PW91 gives Ba2HfO4 in I4/mmm a volume of 17 Å³/atom.

MACE-MPA-0 (machine-learned potential) predicts that NaCl-type lutetium monobismuthide has a volume of 30 Å³/atom.